DFT results

formula  symmetry  functional  VB1–VB2 splitting [eV]
Ba2SrCaS4  No. 10  r2SCAN+rVV10  0.00
Cs4SrCa3Br12  No. 229  r2SCAN+rVV10  0.00
Y3ONTe2  No. 62  r²SCAN  0.00
AcO(OH)  P21  r²SCAN  0.05
Ca2ZnP2  No. 194  r²SCAN  0.00
C10H8ClN3O4  No. 4  r2SCAN+rVV10  0.00
KSrInCl6  No. 163  r2SCAN+rVV10  0.00
Li3PdGa3O8  No. 166  r²SCAN  0.00